{"formula": "monoclinic ZrO2", "sg": "P21/c", "case": "Sc on Zr's site next to Ti on Zr's site, charge 0, spin 1/2, about C1 symmetry, nucleus: Zr with 7 O at 2.04 to 2.26 Å, 2.18 Å from the atom with the most spin", "xc": "PBEsol on HSE06 geometries", "remark": "a lower, rearranged state exists", "quadrupole coupling eQVzz/h of ⁹¹Zr [MHz]": 10.7, "net spin on the atom (in its Voronoi cell) [electrons]": -0.011}
{"formula": "HZO", "sg": "Pc", "case": "F–Ti complex (F_O–Ti_Hf), polar orthorhombic phase, Hf and Zr in alternate (001) planes, charge 0, spin 1/2, on the O site with 2 Hf and 1 Zr at a mean 2.11 Å, about C1 symmetry, nucleus: Zr with 7 O at 2.04 to 2.25 Å, 3.35 Å from the atom with the most spin", "xc": "DD-PBE0 on HSE06 geometries", "remark": "not checked against measurements", "quadrupole coupling eQVzz/h of ⁹¹Zr [MHz]": 16.1}